DFT results

the gas-phase protolysis SiCl(CH3)3 + HBr → SiBr(CH3)3 + HCl
functional: transition-state theory with Eckart tunneling on r²SCAN-D4//ωB97X-D3(BJ)
remark: the same calculation in ωB97M-V missed its lab check on rates
log10 of the high-pressure-limit rate constant (cm³ molecule⁻¹ s⁻¹) at 100 °C: -31.5
log10 of the high-pressure-limit rate constant (cm³ molecule⁻¹ s⁻¹) at 200 °C: -27.6
log10 of the high-pressure-limit rate constant (cm³ molecule⁻¹ s⁻¹) at 300 °C: -25.0
log10 of the high-pressure-limit rate constant (cm³ molecule⁻¹ s⁻¹) at 400 °C: -23.2

gas-phase addition MoO2(acac)2 + BCl3 → MoO(BCl2O)(acac)2Cl, acac: acetylacetonate
functional: transition-state theory with Eckart tunneling on r²SCAN-D4//ωB97X-D3(BJ)
remark: not checked against measurements; overstated, as the saddle lies below the reactants; may be far slower at low pressure
log10 of the high-pressure-limit rate constant (cm³ molecule⁻¹ s⁻¹) at 100 °C: -13.6
log10 of the high-pressure-limit rate constant (cm³ molecule⁻¹ s⁻¹) at 200 °C: -14.1
log10 of the high-pressure-limit rate constant (cm³ molecule⁻¹ s⁻¹) at 300 °C: -14.4
log10 of the high-pressure-limit rate constant (cm³ molecule⁻¹ s⁻¹) at 400 °C: -14.7

the gas-phase protolysis SiClI(CH3)2 + HI → SiClI2CH3 + CH4
functional: transition-state theory with Eckart tunneling on r²SCAN-D4//ωB97X-D3(BJ)
remark: the same calculation in ωB97M-V missed its lab check on rates
log10 of the high-pressure-limit rate constant (cm³ molecule⁻¹ s⁻¹) at 100 °C: -38.0
log10 of the high-pressure-limit rate constant (cm³ molecule⁻¹ s⁻¹) at 200 °C: -32.9
log10 of the high-pressure-limit rate constant (cm³ molecule⁻¹ s⁻¹) at 300 °C: -29.6
log10 of the high-pressure-limit rate constant (cm³ molecule⁻¹ s⁻¹) at 400 °C: -27.2

the gas-phase insertion SiF4 + SiF2 → SiF3SiF3
functional: transition-state theory with Eckart tunneling on PBE0-D3(BJ)//ωB97X-D3(BJ)
remark: the same calculation in ωB97M-V missed its lab check on rates; may be far slower at low pressure
log10 of the high-pressure-limit rate constant (cm³ molecule⁻¹ s⁻¹) at 100 °C: -23.7
log10 of the high-pressure-limit rate constant (cm³ molecule⁻¹ s⁻¹) at 200 °C: -21.6
log10 of the high-pressure-limit rate constant (cm³ molecule⁻¹ s⁻¹) at 300 °C: -20.1
log10 of the high-pressure-limit rate constant (cm³ molecule⁻¹ s⁻¹) at 400 °C: -19.1

gas-phase reaction Ru(C2H5)Cp(CO)2 + Si(OH)(OSiH3)3 → Ru(OSi(OSiH3)3)Cp(CO)2 + C2H6, second reactant: a molecular model of a lone silanol; surface modeled: silica
functional: transition-state theory with Eckart tunneling on ωB97M-V//ωB97X-D3(BJ)
remark: not checked against measurements; a lower saddle may exist
log10 of the high-pressure-limit rate constant (cm³ molecule⁻¹ s⁻¹) at 100 °C: -33.5
log10 of the high-pressure-limit rate constant (cm³ molecule⁻¹ s⁻¹) at 200 °C: -30.1
log10 of the high-pressure-limit rate constant (cm³ molecule⁻¹ s⁻¹) at 300 °C: -27.9
log10 of the high-pressure-limit rate constant (cm³ molecule⁻¹ s⁻¹) at 400 °C: -26.3

the gas-phase protolysis Nb(CH3O)Cl4 + CH3OH → Nb(CH3O)2Cl3 + HCl
functional: transition-state theory with Eckart tunneling on PBE0-D3(BJ)//ωB97X-D3(BJ)
remark: the same calculation in ωB97M-V missed its lab check on rates; overstated, as the saddle lies below the reactants
log10 of the high-pressure-limit rate constant (cm³ molecule⁻¹ s⁻¹) at 100 °C: -14.1
log10 of the high-pressure-limit rate constant (cm³ molecule⁻¹ s⁻¹) at 200 °C: -14.2
log10 of the high-pressure-limit rate constant (cm³ molecule⁻¹ s⁻¹) at 300 °C: -14.2
log10 of the high-pressure-limit rate constant (cm³ molecule⁻¹ s⁻¹) at 400 °C: -14.2

the gas-phase ligand exchange Pt(acac)2 + SiH2Cl2 → PtH(acac) + SiHCl2OC(CH3)(CHC(CH3)(O)), acac: acetylacetonate
functional: transition-state theory with Eckart tunneling on r²SCAN-D4//ωB97X-D3(BJ)
remark: not checked against measurements
log10 of the high-pressure-limit rate constant (cm³ molecule⁻¹ s⁻¹) at 100 °C: -28.9
log10 of the high-pressure-limit rate constant (cm³ molecule⁻¹ s⁻¹) at 200 °C: -25.9
log10 of the high-pressure-limit rate constant (cm³ molecule⁻¹ s⁻¹) at 300 °C: -23.9
log10 of the high-pressure-limit rate constant (cm³ molecule⁻¹ s⁻¹) at 400 °C: -22.5

gas-phase protolysis TaHCp2(OH)2 + H2O → TaCp2(OH)3 + H2
functional: transition-state theory with Eckart tunneling on PBE0-D3(BJ)//ωB97X-D3(BJ)
remark: the same calculation in ωB97M-V missed its lab check on rates
log10 of the high-pressure-limit rate constant (cm³ molecule⁻¹ s⁻¹) at 100 °C: -23.7
log10 of the high-pressure-limit rate constant (cm³ molecule⁻¹ s⁻¹) at 200 °C: -21.5
log10 of the high-pressure-limit rate constant (cm³ molecule⁻¹ s⁻¹) at 300 °C: -20.1
log10 of the high-pressure-limit rate constant (cm³ molecule⁻¹ s⁻¹) at 400 °C: -19.0